Computed values

1. K2AgCl2F2 [Cmce, No. 64]: r2SCAN meta-GGA mean atomic spin moment of silver including its induced spin density 1 μB
2. Li3Ca2PtO6 [C2/m, No. 12]: r2SCAN meta-GGA mean atomic spin moment of platinum including its induced spin density 0.99 μB
3. Y3Co2In3 [C2/m, No. 12]: r2SCAN meta-GGA mean atomic spin moment of cobalt including its induced spin density 1.22 μB
4. Fr2NaMoBr6 [Fm-3m]: r²SCAN+U+rVV10 mean atomic spin moment of molybdenum including its induced spin density 3 μB
5. MgCr2O4 [Fd-3m]: r2SCAN meta-GGA mean atomic spin moment of chromium including its induced spin density 2.93 μB
6. C10H10Cl4MnN2 [C2/c, No. 15]: r²SCAN+rVV10 mean atomic spin moment of manganese including its induced spin density 5 μB
7. LiMnInF6 [P42nm, No. 102]: r²SCAN+U mean atomic spin moment of manganese including its induced spin density 5 μB
8. AuTiF6 [C2/m, No. 12]: r²SCAN+U+rVV10 mean atomic spin moment of gold including its induced spin density 1 μB
9. CoGa2GeO6 [C2/c, No. 15]: r²SCAN+U mean atomic spin moment of cobalt including its induced spin density 3 μB
10. Ba3Fe2SnO9 [P-3m1, No. 164]: r2SCAN meta-GGA mean atomic spin moment of iron including its induced spin density 3.98 μB
11. TiRhGa [P63/mmc, No. 194]: r2SCAN meta-GGA (remark: With all its spins parallel, the crystal lies 12 meV per spin above this order in r2SCAN, which is far more than in the model. So its spins don't follow the model, and none of these values can be relied on) mean atomic spin moment of titanium including its induced spin density 0.38 μB
12. V2NiAl [P4/mmm, No. 123]: r2SCAN meta-GGA (remark: With all its spins parallel, the crystal lies 40 meV per spin above this order in r2SCAN, which is far less than in the model. So its spins don't follow the model, and none of these values can be relied on) mean atomic spin moment of vanadium including its induced spin density 1.36 μB
13. Zr2Co2Ag [P4/mbm, No. 127]: r2SCAN meta-GGA mean atomic spin moment of cobalt including its induced spin density 0.84 μB
14. Cr2CoRh [Pmmm]: r2SCAN meta-GGA (remark: With all its spins parallel, the crystal lies 51 meV per spin above this order in r2SCAN, which is far less than in the model. So its spins don't follow the model, and none of these values can be relied on) mean atomic spin moment of chromium including its induced spin density 2.85 μB, mean atomic spin moment of cobalt including its induced spin density 1.49 μB
15. C3H3MnNaO6 [P213, No. 198]: r²SCAN+U+rVV10 mean atomic spin moment of manganese including its induced spin density 5 μB
16. NaAgCrBr6 [P312, No. 149]: r2SCAN meta-GGA mean atomic spin moment of chromium including its induced spin density 2.01 μB